DFT results

gas-phase dissociative electron attachment e⁻ + GeMe3(OSiH3) → GeMe2(OSiH3) + CH3⁻ | ωB97M-V//ωB97X-D3(BJ) (remark: not checked against measurements) | Eth (thermochemical, 0 K): 3.39 eV